DFT results

formula, system, functional, remark, result
F-43m 3C-SiC with Zn impurities filling 3.12% of the Si sites (N_Zn = 1.5×10²¹ cm⁻³), "periodic array of neutral dopants, at the undoped r2SCAN lattice, no spin-orbit coupling", DFT (r2SCAN), not checked against measurements; its carriers are neither clearly free nor bound, total magnetization per dopant atom 2 μ_B; magnetic moment of the zinc atom 0.17 μ_B; magnetic moment on the nearest neighbors of Zn 0.64 μ_B
[Hf(C3H2O4)2(OH)2]2− in water, "octahedral, singlet, ligand bound by 4 carboxyl O; ligand, in any protonation state: malonate", ωB97M-V/SMD//B3LYP-D4 with 12 explicit outer waters, -, net intrinsic atomic orbital charge of the outer-sphere water molecules -0.47 e
"(In, La)-codoped w-AlN with In on 8.33% and La on 8.33% of cation sites", "stress-free, one quasi-random Al40In4La4N48 cell, lowest unconstrained path found for polarization reversal in 48 formula units", DFT (LDA), not checked against measurements, ferroelectric switching barrier 75.7 meV per formula unit
amorphous In-Ga mixed oxide with a molar In-to-Ga ratio of 3:1, "In atom (with a share of the trapped electrons; neighbours O at 2.18, 2.22, 2.24 and 2.26 Å; nearest metal In at 2.94 Å; 1.61 Å from the defect) at an O vacancy (charge 0; the missing O was bonded to 3 In; nearest metals In at 1.6 Å, In at 1.8 Å, In at 2.3 Å, Ga at 3.6 Å and In at 3.8 Å)", LAK ΔSCF on r2SCAN geometries, not checked against measurements; a learned potential made the glass, In 3d core-level binding energy shift relative to the In average in the defect-free film -0.20 eV
α-cristobalite SiO2(101) with 4.9 OCH3 per nm², "etch step (*O)3Si(OCH3) + HF(g) + NH3(g) → (*O)2SiF(OCH3) + *OH + NH3(g) (HF breaking the Si-O back bond, with NH3 as the proton's relay), 1.63 nm² cell", HSE06-D3(BJ)//r2SCAN+rVV10, -, "calculated Eg of the thin slab before reaction, surface states included 6.95 eV; highest occupied level of the slab relative to the vacuum level before reaction -7.59 eV; vacuum-referenced lowest unoccupied eigenvalue of the slab prior to the step -0.64 eV; calculated electronic gap of the thin product slab (surface states included, no gas-phase products present) 6.85 eV; highest occupied energy level of the slab relative to vacuum after the reaction step and removal of any gaseous product -7.49 eV; bottom of the slab's unoccupied states relative to vacuum at the end of the step, with any evolved gas removed -0.64 eV"
amorphous indium gallium zinc oxide (In:Ga:Zn = 2:1:2 in atomic ratio) with interstitial hydrogen, 161-atom sample no. 7, r2SCAN + transition-state theory, a learned potential made the glass; not checked against measurements, ratio of proton to deuteron diffusion coefficients at 100 °C 1.9
TiSi2O6 in the amorphous state, "one NO molecule, at one cell's bottleneck, in a ring of 7 Si and 7 O atoms, centred 1.76 Å from the nearest atom of the undisturbed glass, closest contact N to O 2.48 Å", rev-vdW-DF2 on r2SCAN+rVV10 geometries, not checked against measurements; a learned potential made the glass; the search can miss sites where the gas takes an electron or reacts, energy barrier for permeation from the gas phase to the highest saddle point on the most favourable path through the glass 0.81 eV; energy barrier for diffusion along the easiest path through the glass (highest point minus lowest-energy site) 1.32 eV
"B_Si associated with H near the interface between SiO2 and Si(001), model 2", 8.0 Å into the Si from interface 1, DFT (r2SCAN), one site in one model; one charge is only metastable; the passivant doesn't stay bonded at the defect; its depth differs with its charge; the same calculation in HSE06 missed its lab check, thermodynamic transition level ε(0/-2) relative to the Si valence band maximum 1.12 eV; thermodynamic transition level ε(-1/-2) relative to the Si valence band maximum 1.22 eV